With r²SCAN, we obtain for the (10-1) surface of CuNbTe2 (space group P2_1/m, no. 11) (terminated by 2 Te, with Nb beneath) a work function Φ of 4.59 eV.

Calculations on the (110) surface of PdCu3N (space group Pm-3m) (ending in half a plane of Cu over PdCuN) with r²SCAN yield a work function Φ of 4.67 eV.

Calculations on the (110) surface of Ag3AsSe4 (space group I-42m, no. 121) (AgAsSe2-terminated, with Se beneath) with r2SCAN+rVV10 yield a work function Φ of 5.81 eV.

Calculations on the (11-20) surface of Ga2La6Ni (space group P-62m, no. 189) (terminated by 2 La, with NiGa2 beneath) with r²SCAN yield a work function Φ of 2.73 eV.

With r²SCAN, we obtain for the (001) surface of CrPTa (space group Pnma, no. 62) (Ta-terminated, with P beneath) a work function Φ of 4.15 eV.

With r²SCAN, we obtain for the (101) surface of Hf2PdSb3 (space group P-4m2, no. 115) (terminated by half a layer of Sb, with Sb and Hf beneath) a work function Φ of 4.72 eV.

With r²SCAN, we obtain for the (001) surface of Mo5Ta3 (space group Immm, no. 71) (TaMo-terminated, with TaMo and TaMo beneath) a work function Φ of 4.66 eV.

Calculations on the (101) surface of Ca5Ga3 (space group I4/mcm, no. 140) (Ca-terminated, with Ga, Ca, Ga, Ca and Ca beneath) with r²SCAN yield a work function Φ of 2.84 eV.

Calculations on the (01-12) surface of ZrFe6Ge4 (space group R-3m) (ending in Ge over 2 Fe) with r²SCAN yield a work function Φ of 4.65 eV.

Calculations on the (105) surface of Ba4O10Sn3 (space group I4/mmm, no. 139) (terminated by half a layer of Ba2O, with O beneath) with r²SCAN yield a work function Φ of 4.43 eV.

Calculations on the (0001) surface of hcp Y (space group P63/mmc) (ending in Y over Y) with r²SCAN yield a work function Φ of 3.53 eV. Experiment gives Y (hcp, P63/mmc) a work function of 3.1 eV (polycrystal).

Calculations on the (100) surface of Co2N (space group Pnnm, no. 58) (terminated by half a layer of N, with Co beneath) with r²SCAN yield a work function Φ of 5.30 eV.

Calculations on the (10-10) surface of YPtSn (space group P-62m) (ending in Y over Pt) with r²SCAN yield a work function Φ of 3.30 eV.

Calculations on the (0001) surface of RhSb2Y6 (space group P-62m, no. 189) (Y3Rh-terminated, with Y3Sb2 beneath) with r2SCAN+rVV10 yield a work function Φ of 3.25 eV.

With r²SCAN, we obtain for the (001) surface of Ca2GaPd3Si4 (space group P-4m2, no. 115) (Ca-terminated, with Si beneath) a work function Φ of 2.43 eV.

Calculations on the (101) surface of Co4GaMn3 (space group I4/mmm, no. 139) (terminated by half a layer of Ga, with Co beneath) with r²SCAN yield a work function Φ of 4.46 eV.

With r²SCAN, we obtain for the (100) surface of AlAu2U (space group Pnma, no. 62) (U-terminated, with Al beneath) a work function Φ of 3.11 eV.

With r²SCAN, we obtain for the (110) surface of Al20Cr2La (space group Fd-3m, no. 227) (terminated by half a layer of CrAl, with 2 Al beneath) a work function Φ of 4.27 eV.

With r²SCAN, we obtain for the (010) surface of Zr2As2TeSe (space group Imm2) (ending in As over Zr2TeSe) a work function Φ of 5.11 eV.

With r²SCAN, we obtain for the (111) surface of CaCuSi3Sr (space group Fmmm, no. 69) (CuSi-terminated, with SrCa beneath) a work function Φ of 3.28 eV.

Calculations on the (100) surface of IrO2 (space group P4_2/mnm, no. 136) (O-terminated, with Ir beneath) with r²SCAN yield a work function Φ of 6.15 eV.

Calculations on the (10-10) surface of AgSiSm (space group P-62m, no. 189) (AgSiSm-terminated, with Ag beneath) with r²SCAN yield a work function Φ of 3.28 eV.

Calculations on the (001) surface of LaRh2Ga2 (space group P4/nmm) (ending in half a plane of La over Rh) with r²SCAN yield a work function Φ of 2.62 eV.

With r²SCAN, we obtain for the (11-1) surface of Sr2Pd2In (space group C2/c) (ending in In over Sr) a work function Φ of 2.94 eV.

Calculations on the (11-1) surface of B4Br23Tb16 (space group C2/m, no. 12) (Br-terminated, with Tb, 2 Br (out of 3 Br) and Tb beneath) with r2SCAN+rVV10 yield a work function Φ of 3.22 eV.

Calculations on the (001) surface of AgBa2In4Pd3 (space group P-4m2, no. 115) (Ba-terminated, with In beneath) with r²SCAN yield a work function Φ of 1.84 eV.

Calculations on the (110) surface of Cu2AlSe2S (space group Cc) (ending in Se over Al and Se) with r²SCAN yield a work function Φ of 5.90 eV.

Calculations on the (201) surface of Rh5Ga2As (space group Pbam) (ending in RhGa over Rh) with r²SCAN yield a work function Φ of 4.77 eV.

Calculations on the (100) surface of IrLa4Mg (space group F-43m, no. 216) (terminated by half a layer of Mg, with La beneath) with r²SCAN yield a work function Φ of 2.96 eV.

Calculations on the (001) surface of MnRh2Sc (space group P4/mmm, no. 123) (ScMn-terminated, with 2 Rh beneath) with r²SCAN yield a work function Φ of 2.88 eV.

Calculations on the (0001) surface of Al3HfRh4 (space group R-3m, no. 166) (terminated by half a layer of Rh, with Al, Rh and Hf beneath) with r²SCAN yield a work function Φ of 4.70 eV.

With r²SCAN, we obtain for the (111) surface of Ba2MgReO6 (space group Fm-3m) (ending in half a plane of Mg over BaO3) a work function Φ of 1.82 eV.